Simulation summary

According to r²SCAN, monoclinic Ti₃K₄S₁₄ (C2/c) has an electron band mass of 2.50 m_0.
At the r²SCAN+rVV10 level, triclinic C₆H₆BBrO₂ (P1̄) shows an electron band mass of 2.20 m_0.
At the r²SCAN level, tetragonal Au₂BaO₄ (I4₁/a) shows an electron band mass of 5.00 m_0.
At the r²SCAN level, monoclinic PuLa₂Rb₂O₆ (C2/m) shows an electron band mass of 4.90 m_0.
At the r²SCAN+rVV10 level, monoclinic CuKTeBr₆ (C2) shows an electron band mass of 2.50 m_0.
According to r²SCAN, monoclinic VThO₄F (C2/m) has an electron band mass of 2.20 m_0.
According to r²SCAN+rVV10, monoclinic C₉H₁₅NO₇ (P2₁) has an electron band mass of 3.00 m_0.
At the r²SCAN+rVV10 level, monoclinic C₅H₁₁N (P2₁/c) shows an electron band mass of 1.70 m_0.
At the r²SCAN+U level, monoclinic FeMnY₂O₆ (P2₁/c) shows an electron band mass of 1.50 m_0.
According to r²SCAN+rVV10, tetragonal OsRb₂OCl₅ (I4mm) has an electron band mass of 3.60 m_0.
According to r²SCAN+rVV10, C9H9ClN2O2 (P-1) has an electron band mass of 3.40 m_0.
At the r²SCAN+U level, triclinic Cu₂Fe₃VP₆O₂₄ (P1) shows an electron band mass of 17.00 m_0.
According to r²SCAN+rVV10, triclinic C₁₆H₁₂F₂N₂O (P1̄) has an electron band mass of 9.00 m_0.
At the r²SCAN+U level, trigonal CrTmTeO₆ (P3̄1c) shows an electron band mass of 0.86 m_0.
According to r²SCAN, rhombohedral Ga₂NaCsH₈ (R3̄) has an electron band mass of 0.64 m_0.
According to r²SCAN+rVV10, trigonal YCaCsBr₆ (P3̄1c) has an electron band mass of 8.10 m_0.